Computed values

SrCaScVO6 (space group I-4) was studied in CHGNet 0.3.0 (machine-learned potential) (remark: doubtful: the cell and its end members may not have kept one structure), where its ΔH_mix relative to Sr2ScVO6 (I4/m) and Ca2ScVO6 (I4/m) equals 3.353 meV per atom.